Computed values

* La3Mn2Sb3O14 (R-3m): r2SCAN+rVV10 largest spin moment on one atom 4.393 μB
* Sr2LaYO8 (Cm): GGA-PBEsol density of states within about 0.4 eV of the Fermi level 0.814 states/eV per atom, shear modulus (Hill average) 25.01 GPa, Young's modulus (Hill average) 67.63 GPa, highest zone-centre vibration of the computed cell 1038 cm⁻¹, energy of mixing from SrLaO4 and SrYO4 in the C2/m structure 5.124 meV/atom, Poisson's ratio (Hill average) 0.352
* AlIr₅Mg₂B₂ (P4/mbm), Fe_Ir (4-fold site), substitution level 1/20: r²SCAN lattice constant a 9.360 Å, lattice constant c 2.925 Å, mean distance from the doped site to its 4 nearest neighbours 2.198 Å, change in volume per atom -0.397 %
* Ga₃V₅ (100) surface (I-4m2), 3.6-Å-thick slab: GGA-PBEsol surface energy 2.32 J/m²